First-principles data

polar orthorhombic ZrO2 (space group Pca2₁), film orientation (101), biaxial strain +3%, switching mode uniform, path via Pbcm with O through the cation planes by r2SCAN+rVV10 (remark: not checked against measurements) -> ΔE_sw (switching barrier) 177.5 meV per formula unit, spontaneous polarization P_s (half the switched charge along c) 74.5 μC/cm², P_s along the film normal 52.2 μC/cm²
polar orthorhombic HfO2 (space group Pca2_1) with 6.25% of the cations replaced by Mg and 6.25% by W, σ = 0, one Hf28Mg2W2O64 SQS supercell, coherent polarization reversal with polar/spacer layer exchange by r2SCAN (remark: not checked against measurements) -> ΔE_sw (switching barrier) 41.8 meV per formula unit, total energy change on polarization reversal with the dopant configuration frozen 4.3 meV per formula unit, spontaneous polarization P_s (half the switched charge along c) 51.0 μC/cm²
vacancy-compensated La-doped Pca2₁ ZrO2, La on 6.25% of cation sites and vacancies on 1.56% of O sites, (001) film, in-plane biaxial strain +3%, a single quasi-random Zr30La2O63 configuration, best (lowest) unconstrained path found for reversing P in 32 f.u. by HSE06 on r2SCAN+rVV10 geometries (remark: not checked against measurements) -> ΔE_sw (switching barrier) 45.1 meV per formula unit